First-principles data

BaN2O2Si2 [Pbcn] by PBEsol, at the ground state's structure -> estimated energy separation from the Ce³⁺ 5d state to the conduction band minimum 0.79 eV